DFT results

With RPBE//rev-vdW-DF2, we obtain for Rh(acac) adsorbed on Rh(111) (acac: acetylacetonate) (remark: the same calculation in rev-vdW-DF2 missed its lab check) a formation energy (against Rh(s), CH4(g), H2O(g) and H2(g)) of 7.61 eV.

With DFT (r2SCAN), we obtain for oxygen interstitial defect in amorphous In-Ga-Zn oxide of metal composition In:Ga:Zn = 1:4:1 (at a site where it rests at charge 0 as a peroxide ion, with O bonded to Ga at 1.85 Å, and O bonded to Ga at 1.87 Å, Ga at 2.26 Å, Fermi level at the conduction band minimum, against ½O2) (remark: a learned potential made the glass; not checked against measurements, and a related check on crystals missed; one site in one model; includes a lasting rearrangement of the glass) a formation energy (charge -2) of -1.75 eV.

Calculations on CH2CHCH adsorbed on Cu(111) with RPBE//rev-vdW-DF2 (remark: the same calculation in rev-vdW-DF2 missed its lab check) yield a formation energy (against CH4(g) and H2(g)) of 5.00 eV.

With RPBE//rev-vdW-DF2, we obtain for SiCl3(ads) on NiSi2(111) with Si termination (remark: the same calculation in rev-vdW-DF2 missed its lab check) a formation energy (against HCl(g), SiH4(g) and H2(g)) of -2.31 eV.

Calculations on CCC adsorbed on Al/Sc-terminated Al3Sc(111) with rev-vdW-DF2 (remark: this method missed its lab check) yield a formation energy (against CH4(g) and H2(g)) of 5.00 eV.

With optB88-vdW//rev-vdW-DF2, we obtain for RuF adsorbed on O-precovered Ru(0001) with 3.9 O atoms per nm² (cell cross-section 1.02 nm^2) (remark: the same calculation in rev-vdW-DF2 missed its lab check on clean surfaces) a formation energy (against Ru(s), HF(g) and H2(g)) of 0.83 eV and a change in adsorption energy from the clean surface (positive if weaker) of 0.71 eV.

Calculations on Ir(CH2CHCCH2) adsorbed on Ir(111) with RPBE//rev-vdW-DF2 (remark: the same calculation in rev-vdW-DF2 missed its lab check) yield a formation energy (against Ir(s), CH4(g) and H2(g)) of 5.71 eV.

Calculations on V_O near the interfaces of a HfO2/SiO2 bilayer on Si(110) (3.5 Å into the amorphous HfO2 from interface 2, the first interface of SiO2 with HfO2, at a site bonded to 3 Hf, Fermi level at the VBM of Si, against O2 molecules) with DFT (r2SCAN) (remark: one site in one model; the defect moves or rebonds away from this site; not checked against measurements) yield a formation energy (charge +1) of 5.05 eV.

With DFT (r2SCAN), we obtain for F on O's site in amorphous In-Ga-Zn oxide (In:Ga:Zn = 1:2:1) (at an O site originally bonded to Ga at 1.82 Å, Ga at 1.90 Å, In at 2.20 Å, Fermi level at the conduction band minimum, against ½F2 and ½O2) (remark: a learned potential made the glass; not checked against measurements; one site in one model; the ion has left its site, so it's more like an interstitial near a neutral vacancy) a formation energy (charge -1) of 0.79 eV.

Calculations on ring-C6 adsorbed on Ni/Si-terminated NiSi(111) (ring-C6: a ring of bare carbon atoms) with rev-vdW-DF2 (remark: this method missed its lab check; the surface itself rearranges) yield a formation energy (against CH4(g) and H2(g)) of 10.47 eV.

With optB88-vdW//rev-vdW-DF2, we obtain for Mo((CH3)3CN)(N(CH3)2)2 adsorbed on Mo(111) (remark: the same calculation in rev-vdW-DF2 missed its lab check) a formation energy (against Mo(s), CH4(g), NH3(g) and H2(g)) of 2.34 eV.

With DD-PBE0, we obtain for self-trapped holes (a peroxide at charge +2) in amorphous InGaZnO4 (on atoms within a few Å of an O site at the top of the valence band, originally bonded to Zn at 1.97 Å, Ga at 1.99 Å, In at 2.13 Å, Zn at 2.16 Å, Fermi level at the conduction band minimum, against the perfect film) (remark: a learned potential made the glass; not checked against measurements, and a related check on crystals missed; one site in one model) a formation energy (charge +2) of 4.00 eV.

With HISS, we obtain for O_i defect in amorphous In-Zn oxide, cation ratio In:Zn = 1:3 (at a site where it rests at charge 0 as a peroxide ion, with O bonded to Zn at 2.06 Å, Zn at 2.06 Å, In at 2.40 Å, and O bonded to Zn at 1.96 Å, Zn at 2.16 Å, Zn at 2.24 Å, Fermi level at the conduction band minimum, against ½O2) (remark: a learned potential made the glass; not checked against measurements, and a related check on crystals missed; one site in one model) a formation energy (charge 0) of 0.61 eV.

Calculations on adsorbed CNH2 on the Si-terminated (011) facet of IrSi (axes chosen so that b < a < c) with RPBE//rev-vdW-DF2 (remark: the same calculation in rev-vdW-DF2 missed its lab check) yield a formation energy (against CH4(g), NH3(g) and H2(g)) of 2.00 eV.

Calculations on CH3C(CH)N(ads) on CoSi2(111) with Si termination with rev-vdW-DF2 (remark: this method missed its lab check) yield a formation energy (against CH4(g), NH3(g) and H2(g)) of 2.74 eV.

With r²SCAN+rVV10//rev-vdW-DF2, we obtain for SiClN(CH3)2(ads) on TaSi2(10-12) with Si termination (remark: the same calculation in rev-vdW-DF2 missed its lab check) a formation energy (against CH4(g), NH3(g), SiH4(g), HCl(g) and H2(g)) of -0.61 eV.